Computed values

* bare TaN(0001) in the θ phase, ending in Ta, etch step CF4(g) → CF3 (on 3 Ta) + F (on 3 Ta) (CF4 breaking its C-F bond), 0.89 nm² slab cell: r2SCAN+rVV10 (remark: its electronic state is in doubt; the surface is metastable, as it has a lower form) ΔZPE of adsorption before reaction 0.01 eV, ZPE(product) − ZPE(separated reactants) -0.07 eV
* clean GaAs(110), reaction AsH3(g) → AsH2* + H* (dissociative adsorption; AsH2 goes to the Ga atom and H to the P atom) at two bonded surface atoms (bare Ga and bare P), 1.35 nm² cell: r2SCAN+rVV10 zero-point correction to E_ads before reaction 0.06 eV, ZPE contribution to the overall reaction energy, from the separated reactants to the product 0.06 eV
* Co(0001) clean surface, reaction B2H6 → H* + B2H5* (dissociative adsorption), in-plane supercell area 0.84 nm²: r2SCAN+rVV10 zero-point correction to E_ads before reaction -0.09 eV, ZPE contribution to the overall reaction energy, from the separated reactants to the product -0.09 eV
* hydroxylated wurtzite ZnO(0001), with 5.6 bridging OH per nm², reaction OH* + tBuOH → OtBu* + H2O (surface group's replacement), 1.08 nm² cell: r2SCAN+rVV10 (remark: the polar slab has an unscreened field) zero-point correction to E_ads before reaction 0.03 eV
* (2×1)-reconstructed Si(100) carrying one Cl on every dimer atom, etch step (*O)2(*SiCl)SiCl + Cl(g) → (*O)(*SiCl)SiCl2 + *O• (Cl• breaking the Si-O back bond, from the Si side; O inserted in two of its back bonds), 1.18 nm² slab cell: r2SCAN+rVV10 (remark: without the halogen atom's spin-orbit coupling) ΔZPE of adsorption before reaction 0.01 eV
* AlN(10-10) surface without adsorbates, reaction Ti(NMe2)4 → Ti(NMe2)3* + NMe2* (dissociative adsorption), in-plane supercell area 0.93 nm²: r2SCAN+rVV10 zero-point correction to E_ads before reaction 0.02 eV, ZPE contribution to the overall reaction energy, from the separated reactants to the product -0.01 eV
* Ge(111), with one H on each top Ge atom, etch step (*Ge)3GeI + HI(g) → (*Ge)2GeI2 + *GeH (HI breaking the Ge-Ge back bond), 1.25 nm² cell: r2SCAN+rVV10 ΔZPE of adsorption before reaction 0.03 eV
* α-cristobalite SiO₂(101) surface with a single-silanol density of 4.9 nm⁻², reaction O-Cu(hfac)* + HCOOH → O-Cu(O2CH)* + Hhfac (co-reactant's ligand exchange; following O-H* + Cu(hfac)2 → O-Cu(hfac)* + Hhfac; the grafted Cu is bonded to one O of the surface), in-plane supercell area 1.63 nm²: r2SCAN+rVV10 zero-point correction to E_ads before reaction 0.01 eV, change in the reaction energy on including ZPE, for separated reactants going to separated products 0.00 eV
* Si0.5Ge0.5(100)-(2×1), with one H on each dimer atom, reaction Si-H* + Ti(NMe2)4 → Si-Ti(NMe2)3* + HNMe2 (ligand exchange on a hydrogen-ended surface), 1.22 nm² cell: r2SCAN+rVV10 (remark: one random arrangement of the alloy) zero-point correction to E_ads before reaction 0.01 eV, change in the reaction energy on including ZPE, for separated reactants going to separated products 0.11 eV
* hydroxyl-covered α-Al₂O₃(0001) surface bearing 15.3 bridging OH groups nm⁻², reaction O-H* + Co(iPr-amd)2 → O-Co(iPr-amd)* + HiPr-amd (first ligand exchange; iPr-amd = N,N'-diisopropylacetamidinato), in-plane supercell area 1.37 nm²: r2SCAN+rVV10 (remark: a bond of the adsorbed molecule has already changed) zero-point correction to E_ads before reaction -0.01 eV
* TiN(100) surface without adsorbates, reaction ZrCp(NMe2)3 → Zr(C5H5)(NMe2)2* + NMe2* (dissociative adsorption), in-plane supercell area 1.16 nm²: r2SCAN+rVV10 (remark: its electronic state is in doubt) zero-point correction to E_ads before reaction 0.04 eV, ZPE contribution to the overall reaction energy, from the separated reactants to the product 0.01 eV
* non-crystalline InGaZnO₄ bearing 6.9 surface OH groups per nm², reaction OH* + HCOOH → O2CH* + H2O (surface group's replacement), A_cell = 1.16 nm²: r2SCAN+rVV10 (remark: a more strongly bound state lies off this path; one patch of a glass that a learned potential made; the gas binds more strongly elsewhere, from where a barrier would be higher) zero-point correction to the adsorption energy of the unreacted molecule 0.03 eV
* (110) face of In₀.₅Ga₀.₅As with no preadsorbed species, etch step COF2(g) → COF (on 1 As) + F (on 1 In) (COF2 breaking its C-F bond), A_cell = 1.46 nm²: r2SCAN+rVV10 (remark: the adsorbed state is a chemically bound adduct; the alloy is an ordered stand-in; the path starts from an adduct) ΔZPE for reactant adsorption -0.01 eV
* F-terminated 4H-SiC(000-1), one F per top C atom, etch step (*Si)3CF + F(g) → (*Si)2CF2 + *Si• (F• breaking the C-Si back bond, from the C side), 0.98 nm² slab cell: r2SCAN+rVV10 (remark: on the hexagonally stacked one of this polytype's two terraces) ΔZPE of adsorption before reaction 0.01 eV
* β-Si₃N₄(0001) terminated with 6.0 NH₂ and 6.0 NH groups per nm², reaction N-H* + Mg(EtCp)2 → N-Mg(EtCp)* + EtCpH (first ligand exchange), A_cell = 1.50 nm²: r2SCAN+rVV10 (remark: a ligand has slipped in that state) zero-point correction to the adsorption energy of the unreacted molecule 0.01 eV
* fluorinated (-111)-oriented slab of monoclinic ZrO₂ with 18.0 × 10¹⁴ fluorine atoms per cm², ligand transfer F* + AlH(CH3)2 → H* + AlF(CH3)2, which hands H to a top Zr atom (originally bonded to 5 F and 3 O), 1.33 nm² slab cell: r2SCAN+rVV10 (remark: the starting site has a lower form; the surface is metastable, as it has a lower form) ΔZPE of adsorption before reaction 0.11 eV
* (110)-oriented GaP with a clean surface, etch step HCl(g) → Cl (on 1 Ga) + H (on 1 P) (HCl splitting its H-Cl bond, starting over Ga and P), 1.25 nm² slab cell: r2SCAN+rVV10 ΔZPE of adsorption before reaction 0.04 eV, ZPE(product) − ZPE(separated reactants) 0.07 eV